First-principles data

formula; symmetry; method; remark; ΔH_mix relative to AlN (Fm3̄m) and AlP (Fm3̄m) [meV atom⁻¹]
cubic Al₄P₃N; Pm3̄m, no. 221; DFT-PBEsol; doubtful: the cell and its end members may not have kept one structure; 383.3
tetragonal Al₂PN; P4/mmm, no. 123; TM; doubtful: the cell and its end members may not have kept one structure; 607.3